DFT results

Calculations on Cu3AsS3Se (Aem2) with hybrid DFT (HSE06) (remark: doubtful) yield a calculated Eg of 0.41 eV.
Calculations on BaBiCuS2Se (Cmcm) with DFT (PBEsol) yield a calculated smallest direct gap of 1.349 eV.
With MS0, we obtain for Nb5CoSi2 (P-4m2) a cell volume per atom of 15.5 Å3/atom.
With PET-OMat-S (machine-learned potential), we obtain for Mo4InAlC2 (P-6m2) a min. optical phonon freq. at Γ (imag. as negative) of 69.67 1/cm.
With DFT (r2SCAN), we obtain for Mg4Pt2PdAg (R-3m) an a of 4.494 angstrom, a lattice parameter c of 22.05 angstrom, a mass density of 9.063 g/cm^3 and an average nearest-neighbor distance of 2.722 angstrom.
With hybrid DFT (HSE06), we obtain for CaB2Se4 (Cccm) (cell parameters taken from CaB2S4) a me* of 0.39 mₑ.
With DFT (PBEsol), we obtain for WMo3VC5 (Amm2) a cell volume per atom of 10.0 Å3/atom.
With hybrid DFT (HSE06), we obtain for LuAg4 (I4/m) an E_f of -0.21 eV/atom.